Computed values

When Ti2TaO2N3 (No. 63) is calculated with r2SCAN, the formation energy from the elements is -2.18 eV/atom.

We ran r2SCAN on Sr5La2Bi2MgAlO9 (Cmmm) and found that its formation energy from the elements is -2.79 eV/atom.

We ran r²SCAN+rVV10 on ordered Mg0.5Zn0.5Se (No. 115) and found that its formation energy from the elements is -1.12 eV/atom.

We ran HSE06 on CsGaSi7Te12 (No. 1) and found that its formation energy from the elements is -0.26 eV/atom.

When RbNaAl2Te4 (C2/c) is calculated with r²SCAN+rVV10, the formation energy from the elements is -0.86 eV/atom.

We ran r2SCAN on GaSi2PO2N4 (No. 1) and found that its formation energy from the elements is -1.47 eV/atom.

We ran LDA on Co2AlGe2 (No. 156) and found that its formation energy from the elements is -0.43 eV/atom.

We ran r²SCAN+rVV10 on BiMg2VO6 (No. 62) and found that its formation energy from the elements is -2.52 eV/atom.

We ran r2SCAN on SrFe2O4 (No. 62) and found that its formation energy from the elements is -2.06 eV/atom.

When Co2SiP4 (No. 227) is calculated with r2SCAN, the formation energy from the elements is -0.21 eV/atom.

When Zr3TiNb4O12N4 (No. 1) is calculated with HSE06, the formation energy from the elements is -2.65 eV/atom.

When CaAl2TiN4 (No. 7) is calculated with HSE06, the formation energy from the elements is -1.37 eV/atom.

When Sc2SbTe (No. 166) is calculated with r2SCAN, the formation energy from the elements is -1.23 eV/atom.

When RbTlEr4Ta2W4O24 (P-1) is calculated with PBE0, the formation energy from the elements is -2.78 eV/atom.

When BiInS2 (No. 193) is calculated with PBEsol, the formation energy from the elements is -0.44 eV/atom.

We ran r²SCAN+rVV10 on KNa3InGa3BiSb15 (No. 6) and found that its formation energy from the elements is -0.23 eV/atom.

When HfTi2C3 (No. 164) is calculated with r2SCAN, the formation energy from the elements is -0.97 eV/atom.

When CaAg2(O2)Br2 (C2/m) is calculated with r²SCAN+rVV10, the formation energy from the elements is -1.06 eV/atom.

We ran r2SCAN on Dy12Pb4B3C (Im-3m) and found that its formation energy from the elements is -0.59 eV/atom.

When Cu2Nb4O11 (No. 4) is calculated with r²SCAN+U, the formation energy from the elements is -2.53 eV/atom.

We ran r2SCAN on ScTiCN (No. 123) and found that its formation energy from the elements is -1.53 eV/atom.

We ran r²SCAN+rVV10 on B4ON3F (Cm) and found that its formation energy from the elements is -1.82 eV/atom.

When SnSe2 (Fd-3m) is calculated with r2SCAN, the formation energy from the elements is -0.42 eV/atom. Experiment gives SnSe2 (P-3m1) a formation enthalpy of -125 kJ/mol (298 K).

We ran r²SCAN+rVV10 on (C2H6)(CH4)(HCl)2(PBrF2) (No. 1) and found that its formation energy from the elements is -0.60 eV/atom.